Simulation summary

With PBE, we obtain for hcp Co (space group P63/mmc) a lattice constant a of 2.489 Å, a lattice constant c of 4.026 Å, a density of 9.064 g/cm³ and a mean distance to the nearest neighbour of 2.473 Å. Measurements on it find a = 2.51, c = 4.1 Å (α, hcp) and a density of 8.9 g/cm³ (α, hexagonal).
Calculations on In₂CdSe₄ (space group I-42m, #121) (-1.2% biaxial strain in the (001) plane) with PBEsol yield a lattice constant a of 5.702 Å, a lattice constant c of 11.93 Å, a density of 5.633 g/cm³, a mean distance to the nearest neighbour of 2.608 Å, a shortest distance from In to its first shell of neighbours of 2.602 Å and a longest distance from In to its first shell of neighbours of 2.602 Å. As measured, unstrained In2CdSe4 (tetragonal pseudocubic, P-42m) has a density of 5.54 g/cm³.